First-principles data

According to DD-PBE0 on HSE06 geometries, vanadium at the Zr position in m-ZrO2 (charge 0, spin 1/2, about C1 symmetry, nucleus: Zr with 7 O at 2.07 to 2.28 Å, 3.31 Å from the atom with the most spin) (remark: hardly checked against measurements for such a metal; the isotropic part is numerically unsure by about 3 MHz; the isotropic part lacks core polarization) has an isotropic ⁹¹Zr hyperfine coupling a of -7.72 MHz.